Simulation summary

When the (101) face of tetragonal HfTi2Si2 (space group P4/mbm) (10.5 Å thick film) is calculated with N12 (remark: doubtful: it includes the strain energy of another functional's geometry), the surface energy γ is 2.77 J/m^2. We ran r2SCAN meta-GGA on the (010) face of monoclinic Cd2Hg2ZnS5 (space group Cm) (8.1 Å thick film) and found that its surface energy γ is 0.35 J/m^2. When the (010) face of orthorhombic PtAu4Ag (space group Cmc21) (14.8 Å thick film) is calculated with r2SCAN meta-GGA, the surface energy γ is 1.03 J/m^2. We ran DFT-LDA on the (10-10) face of trigonal LaVN2 (space group P3121) (16.0 Å thick film) (remark: doubtful: it includes the strain energy of another functional's geometry) and found that its surface energy γ is 1.83 J/m^2. When the (100) face of tetragonal CdHg2ZnS4 (space group I-42m) (11.5 Å thick film) is calculated with DFT (PBEsol), the surface energy γ is 0.70 J/m^2. When the (100) surface of Nb6MoRu (space group I4/mmm) (11.3 Å film) is calculated with HSE06 hybrid DFT (remark: doubtful: it includes the strain energy of another functional's geometry), the surface energy γ is 2.69 J/m^2. When the (100) face of tetragonal CaRuNiGa2 (space group I-4m2) (6.2 Å thick film) is calculated with DFT (PBEsol), the surface energy γ is 1.58 J/m^2. When the (001) face of orthorhombic Ti3Cr2N5 (space group Immm) (14.6 Å thick film) is calculated with MS-PBEl (remark: doubtful: it includes the strain energy of another functional's geometry), the surface energy γ is 2.57 J/m^2.